Calculated properties

Within PET-OMat-S (machine-learned potential), PdFeNb₆ (space group Pm3̄) is found to have a bulk modulus of 187 GPa.